Computed values

## SrCa₂ [I4/mmm, No. 139]
DFT-r2SCAN results
resistivity–mean free path product along the worst axis: 16.8 ×10⁻¹⁶ Ω m²
spin polarization P of the electric current: -5 %

## Sc3Zr3FeSb2 [P-62m]
DFT-r2SCAN results
resistivity–mean free path product along the worst axis: 67.0 ×10⁻¹⁶ Ω m²
spin polarization P of the electric current: 38 %